First-principles data

At the r2SCAN level, an O atom (bonded to 1 In, 1 Ga and 1 Zn; 2.42 Å from the defect) at an O vacancy holding two H (charge 0; as two H on metals; the missing O was bonded to 1 In and 2 Ga; nearest metals Ga at 1.6 Å, In at 2.2 Å, Ga at 2.5 Å, Zn at 2.9 Å and Ga at 3.6 Å) in amorphous InGaZnO4 of low density (5.53 g/cm³) (remark: not checked against measurements; a learned potential made the glass; with the core hole its sign may differ) shows an O 1s binding energy shift in the initial-state approximation, relative to the O mean in the pristine film of -0.02 eV and a ΔEB(O 1s, initial state) with respect to the same site in the defect-free cell of 0.47 eV. According to r2SCAN, an O atom (bonded to 1 In and 3 Zn; to 1 In and 4 Zn without the defect; 2.94 Å from the defect) at interstitial H (charge +1; as a hydroxyl; nearest metals Zn at 2.5 Å, In at 2.6 Å, Zn at 2.6 Å, Zn at 2.6 Å and Zn at 2.6 Å) in In-Zn-O in the amorphous phase (In:Zn at. ratio 1:3) (remark: not checked against measurements; a learned potential made the glass; without the cell's charged background, about 0.2 eV higher per unit of positive charge; with the core hole its sign may differ) has an O 1s binding energy shift in the initial-state approximation, relative to the O mean in the pristine film of -0.04 eV and a ΔEB(O 1s, initial state) with respect to the same site in the defect-free cell of 0.09 eV.